First-principles data

1. fluorinated (-111)-oriented slab of monoclinic ZrO2 with 18.0 × 10¹⁴ fluorine atoms per cm², reaction Zr* + 4 F* + N2H4(g) → Zr vacancy + ZrF4(N2H4)(g) at a top Zr atom (originally bonded to 6 F; already out on the surface, 6.4 Å from its lattice site), in a rebuilt form of the surface, 1.33 nm² cell: ωB97M-V//r2SCAN+rVV10 (remark: not checked against measurements; the surface has many rebuilt forms, and lower ones may exist; the surface is metastable, as it has a lower form) total reaction energy per atom removed 1.45 eV
2. six-coordinate site of α-AlF3(01-12), reaction Al* + 3 F* + 2 CH3SH(g) → Al vacancy + AlF(SCH3)2(g) + 2 HF(g) at a top Al atom (originally bonded to 6 F), 1.92 nm² cell: RPBE//r2SCAN+rVV10 (remark: r2SCAN+rVV10 missed its lab check on which materials etch) total reaction energy per atom removed 4.76 eV